When ScInGa2N4 [#82] is calculated with DD-r²SCANH, the theoretical smallest direct gap is 3.477 eV.